Computed values

Re in P63/mmc, Mg migration by the vacancy mechanism, on Re's site, paired with a vacancy of Re
functional: optB86b-vdW on r2SCAN geometries
remark: the same calculation in r2SCAN missed its lab check on differences between solutes
intrinsic diffusion activation energy (equilibrium vacancies): 4.81 eV
activation energy for diffusion with a frozen-in vacancy concentration: 1.47 eV

osmium in P6_3/mmc, Li diffusion by exchange with a vacancy, Os-site substitutional–vacancy pair, vacancy also on the Os site
functional: DFT (r2SCAN)
remark: this method missed its lab check on differences between solutes
intrinsic diffusion activation energy (equilibrium vacancies): 5.84 eV
activation energy for diffusion with a frozen-in vacancy concentration: 2.57 eV

Ti2AlC in P6_3/mmc, Cd diffusion by exchange with a vacancy, Al-site substitutional–vacancy pair, vacancy also on the Al site
functional: RPBE on r2SCAN geometries
remark: the same calculation in r2SCAN missed its lab check; diffusion in real samples may be far faster
equilibrium-vacancy diffusion activation energy with μ_Al set to bulk Al: 3.44 eV

iridium oxide in P4_2/mnm, La diffusion by exchange with a vacancy, at an Ir lattice site with a paired Ir vacancy, rich limits bounded by the pure elements or by spontaneously forming vacancies, no competing compounds included
functional: PBEsol on r2SCAN geometries
remark: the same calculation in r2SCAN missed its lab check; a structure wasn't relaxed in its final electronic state; diffusion in real samples may be far faster
diffusion activation energy at the equilibrium vacancy concentration under Ir-rich conditions: 6.46 eV
diffusion activation energy at the equilibrium vacancy concentration under O-rich conditions: 3.81 eV

titanium diboride in P6/mmm, Li diffusion by exchange with a vacancy, at a Ti lattice site with a paired Ti vacancy, rich limits bounded by the pure elements or by spontaneously forming vacancies, no competing compounds included
functional: optB86b-vdW on r2SCAN geometries
remark: the same calculation in r2SCAN missed its lab check; may not be converged with the cell's size; diffusion in real samples may be far faster
diffusion activation energy at the equilibrium vacancy concentration under Ti-rich conditions: 10.60 eV
diffusion activation energy at the equilibrium vacancy concentration under B-rich conditions: 7.31 eV

OsAl in Pm-3m, W diffusion by exchange with a vacancy, at an Al lattice site with a paired Al vacancy, rich limits bounded by the pure elements or by spontaneously forming vacancies, no competing compounds included
functional: RPBE on r2SCAN geometries
remark: the same calculation in r2SCAN missed its lab check; diffusion in real samples may be far faster
diffusion activation energy at the equilibrium vacancy concentration under Os-rich conditions: 7.15 eV
diffusion activation energy at the equilibrium vacancy concentration under Al-rich conditions: 7.88 eV

ScAl in Pm-3m, W migration by the vacancy mechanism, on Al's site, paired with a vacancy of Al, rich limits set by the pure elements or spontaneous vacancies, ignoring other compounds
functional: RPBE on r2SCAN geometries
remark: the same calculation in r2SCAN missed its lab check; the whole cell distorts, so it may depend on the cell's size; an upper bound; diffusion in real samples may be far faster
diffusion activation energy at the equilibrium vacancy concentration under Sc-rich conditions: 3.13 eV
diffusion activation energy at the equilibrium vacancy concentration under Al-rich conditions: 4.00 eV

ZrB2 in P6/mmm, Nb migration by the vacancy mechanism, on Zr's site, paired with a vacancy of Zr, rich limits set by the pure elements or spontaneous vacancies, ignoring other compounds
functional: DFT (r2SCAN)
remark: this method missed its lab check; may not be converged with the cell's size; diffusion in real samples may be far faster
diffusion activation energy at the equilibrium vacancy concentration under Zr-rich conditions: 11.56 eV
diffusion activation energy at the equilibrium vacancy concentration under B-rich conditions: 8.36 eV

hafnium in P6_3/mmc, Be diffusion by exchange with a vacancy, Hf-site substitutional–vacancy pair, vacancy also on the Hf site
functional: optB86b-vdW on r2SCAN geometries
remark: the same calculation in r2SCAN missed its lab check on differences between solutes
intrinsic diffusion activation energy (equilibrium vacancies): 3.15 eV
activation energy for diffusion with a frozen-in vacancy concentration: 0.82 eV

rhodium silicide in Pnma, W diffusion by exchange with a vacancy, at a Rh lattice site with a paired Rh vacancy, cell axes ordered b < a < c, rich limits bounded by the pure elements or by spontaneously forming vacancies, no competing compounds included
functional: PBEsol on r2SCAN geometries
remark: the same calculation in r2SCAN missed its lab check; an upper bound; diffusion in real samples may be far faster
diffusion activation energy at the equilibrium vacancy concentration under Rh-rich conditions: 5.40 eV
diffusion activation energy at the equilibrium vacancy concentration under Si-rich conditions: 3.63 eV

ditungsten carbide in P-31m, Os diffusion by exchange with a vacancy, at a W lattice site with a paired W vacancy, rich limits bounded by the pure elements or by spontaneously forming vacancies, no competing compounds included
functional: DFT (r2SCAN)
remark: this method missed its lab check; diffusion in real samples may be far faster
diffusion activation energy at the equilibrium vacancy concentration under W-rich conditions: 3.90 eV
diffusion activation energy at the equilibrium vacancy concentration under C-rich conditions: 3.86 eV

tantalum nitride in P-6m2, Bi diffusion by exchange with a vacancy, at a N lattice site with a paired N vacancy, rich limits bounded by the pure elements or by spontaneously forming vacancies, no competing compounds included
functional: RPBE on r2SCAN geometries
remark: the same calculation in r2SCAN missed its lab check; a structure wasn't relaxed in its final electronic state; diffusion in real samples may be far faster
diffusion activation energy at the equilibrium vacancy concentration under Ta-rich conditions: 5.89 eV
diffusion activation energy at the equilibrium vacancy concentration under N-rich conditions: 7.78 eV

tantalum carbide in Fm-3m, Ca diffusion by exchange with a vacancy, at a Ta lattice site with a paired Ta vacancy, rich limits bounded by the pure elements or by spontaneously forming vacancies, no competing compounds included
functional: optB86b-vdW on r2SCAN geometries
remark: the same calculation in r2SCAN missed its lab check; a saddle isn't fully relaxed; diffusion in real samples may be far faster
diffusion activation energy at the equilibrium vacancy concentration under Ta-rich conditions: 8.73 eV
diffusion activation energy at the equilibrium vacancy concentration under C-rich conditions: 8.13 eV

aluminum in Fm-3m, Ca diffusion by exchange with a vacancy, Al-site substitutional–vacancy pair, vacancy also on the Al site
functional: DFT (r2SCAN)
remark: this method missed its lab check on differences between solutes
intrinsic diffusion activation energy (equilibrium vacancies): 1.16 eV
activation energy for diffusion with a frozen-in vacancy concentration: 0.43 eV

MoSi2 in I4/mmm, Be migration by the vacancy mechanism, on Si's site, paired with a vacancy of Si, rich limits set by the pure elements or spontaneous vacancies, ignoring other compounds
functional: optB86b-vdW on r2SCAN geometries
remark: the same calculation in r2SCAN missed its lab check; may not be converged with the cell's size; diffusion in real samples may be far faster
diffusion activation energy at the equilibrium vacancy concentration under Mo-rich conditions: 2.55 eV
diffusion activation energy at the equilibrium vacancy concentration under Si-rich conditions: 3.24 eV

VN in P-6m2, Bi migration by the vacancy mechanism, on N's site, paired with a vacancy of N, rich limits set by the pure elements or spontaneous vacancies, ignoring other compounds
functional: PBEsol on r2SCAN geometries
remark: the same calculation in r2SCAN missed its lab check; a structure wasn't relaxed in its final electronic state; an upper bound; diffusion in real samples may be far faster
diffusion activation energy at the equilibrium vacancy concentration under V-rich conditions: 4.56 eV
diffusion activation energy at the equilibrium vacancy concentration under N-rich conditions: 7.32 eV

trimolybdenum silicide in Pm-3n, Cd diffusion by exchange with a vacancy, at a Mo lattice site with a paired Mo vacancy, rich limits bounded by the pure elements or by spontaneously forming vacancies, no competing compounds included
functional: RPBE on r2SCAN geometries
remark: the same calculation in r2SCAN missed its lab check; an upper bound; diffusion in real samples may be far faster
diffusion activation energy at the equilibrium vacancy concentration under Mo-rich conditions: 3.77 eV
diffusion activation energy at the equilibrium vacancy concentration under Si-rich conditions: 3.36 eV

vanadium aluminum carbide in P6_3/mmc, Y diffusion by exchange with a vacancy, Al-site substitutional–vacancy pair, vacancy also on the Al site
functional: optB86b-vdW on r2SCAN geometries
remark: the same calculation in r2SCAN missed its lab check; an upper bound; diffusion in real samples may be far faster
equilibrium-vacancy diffusion activation energy with μ_Al set to bulk Al: 3.34 eV

gold in Fm-3m, Os diffusion by exchange with a vacancy, Au-site substitutional–vacancy pair, vacancy also on the Au site
functional: DFT (r2SCAN)
remark: this method missed its lab check on differences between solutes
intrinsic diffusion activation energy (equilibrium vacancies): 1.74 eV
activation energy for diffusion with a frozen-in vacancy concentration: 1.31 eV

Ti2AlN in P6_3/mmc, Cr diffusion by exchange with a vacancy, Al-site substitutional–vacancy pair, vacancy also on the Al site
functional: RPBE on r2SCAN geometries
remark: the same calculation in r2SCAN missed its lab check; diffusion in real samples may be far faster
equilibrium-vacancy diffusion activation energy with μ_Al set to bulk Al: 3.76 eV

Ti in P63/mmc, Ni migration by the vacancy mechanism, on Ti's site, paired with a vacancy of Ti
functional: DFT (r2SCAN)
remark: this method missed its lab check on differences between solutes; a lower path may be missing
intrinsic diffusion activation energy (equilibrium vacancies): 3.08 eV
activation energy for diffusion with a frozen-in vacancy concentration: 0.74 eV

tantalum disilicide in P6_222, Zr diffusion by exchange with a vacancy, at a Ta lattice site with a paired Ta vacancy, rich limits bounded by the pure elements or by spontaneously forming vacancies, no competing compounds included
functional: DFT (r2SCAN)
remark: this method missed its lab check; an upper bound; diffusion in real samples may be far faster
diffusion activation energy at the equilibrium vacancy concentration under Ta-rich conditions: 9.06 eV
diffusion activation energy at the equilibrium vacancy concentration under Si-rich conditions: 7.68 eV

hafnium nitride in Fm-3m, Rh diffusion by exchange with a vacancy, at a Hf lattice site with a paired Hf vacancy, rich limits bounded by the pure elements or by spontaneously forming vacancies, no competing compounds included
functional: RPBE on r2SCAN geometries
remark: the same calculation in r2SCAN missed its lab check; diffusion in real samples may be far faster
diffusion activation energy at the equilibrium vacancy concentration under Hf-rich conditions: 3.38 eV
diffusion activation energy at the equilibrium vacancy concentration under N-rich conditions: 2.61 eV

Ni2Al3 in P-3m1, K migration by the vacancy mechanism, on Al's site, paired with a vacancy of Al, rich limits set by the pure elements or spontaneous vacancies, ignoring other compounds
functional: RPBE on r2SCAN geometries
remark: the same calculation in r2SCAN missed its lab check; an upper bound; diffusion in real samples may be far faster
diffusion activation energy at the equilibrium vacancy concentration under Ni-rich conditions: 1.67 eV
diffusion activation energy at the equilibrium vacancy concentration under Al-rich conditions: 2.66 eV